gaseous Mn(OH)(Me-amd), name: (N,N'-dimethylacetamidinato)(hydroxo)manganese
functional: binary-encounter-Bethe (BEB) theory on Hartree-Fock orbitals with an ωB97M-V threshold
remark: not checked against measurements; its ionization threshold is unsure
electron-impact ionization rate coefficient (Maxwellian electrons, kT = 2 eV): 6.3e-16 m³/s
electron-impact ionization rate coefficient (Maxwellian electrons, kT = 3 eV): 4e-15 m³/s
electron-impact ionization rate coefficient (Maxwellian electrons, kT = 5 eV): 2.3e-14 m³/s
electron-impact ionization rate coefficient (Maxwellian electrons, kT = 10 eV): 1.2e-13 m³/s

orthorhombic Pca2_1 ZrO2 with La and Sc on 3.12% and 3.12% of the cation sites and compensating V_O on 1.56% of the O sites, zero stress, single Zr30LaScO63 SQS, homogeneous polarization switching via Pbcm, O ions crossing the cation planes
functional: PBEsol
remark: the same calculation in r2SCAN+rVV10 missed its lab check; real films switch at far lower fields
intrinsic coercive field from the path's steepest slope (forward): 14.6 MV/cm
intrinsic coercive field from the path's steepest slope (backward): 14.7 MV/cm